Calculated properties

Q: What does r2SCAN on r2SCAN+rVV10 geometries give for a freestanding HfO2 membrane with (-111) faces and 6 cation layers, derived from the monoclinic P21/c polymorph (bare, defects per 44 Å²: 2 In on Hf and 1 V_O, dopant position: cation layer 1 (surface)) (remark: the same calculation in r2SCAN+rVV10 missed its lab check)?
A: The segregation energy from the film's middle (negative if favorable) is -0.966 eV per In.